SrHfBi2Sb2 in Aem2, +1.5% biaxial strain in the (100) plane by PBEsol → longest distance from Sr to its first shell of neighbours 3.575 Å, strain normal to the (100) plane -1.398 %
TaRu3 in Pm-3m, +0.5% uniaxial strain along [110] by LDA → volume 14 Å³/atom